Calculated properties

Task: estimate the r2SCAN+rVV10 result for monolayer Al₂SSe₂ in the α-In₂Se₃ structure with atomic sequence Se–Al–S–Al–Se from bottom to top (concerted switching at fixed lattice vectors, initial configuration with the CN = 4 metal below and the CN = 6 metal above, s the path length through all atomic coordinates) (remark: not checked against measurements).
Answer: height of the middle anion above the metals' mean at s = 0.29 Å 0.34 Å, height of the middle anion above the metals' mean at s = 0.57 Å 0.32 Å, height of the middle anion above the metals' mean at s = 0.86 Å 0.28 Å, height of the middle anion above the metals' mean at s = 1.15 Å 0.23 Å, height of the middle anion above the metals' mean at s = 1.44 Å 0.15 Å and height of the middle anion above the metals' mean at s = 1.69 Å 0.09 Å